Calculations on a two-atom system of uncharged Si and Tl in free space (lowest-energy state found, with respect to the isolated atoms) with scalar-relativistic Hartree-Fock (remark: not checked against measurements) yield an interatomic potential at 0.25 Å of 10561.0 eV, an interatomic potential at 0.3 Å of 6782.3 eV, an interatomic potential at 0.35 Å of 4579.3 eV, an interatomic potential at 0.4 Å of 3199.1 eV, an interatomic potential at 0.45 Å of 2281.3 eV and an interatomic potential at 0.5 Å of 1658.9 eV.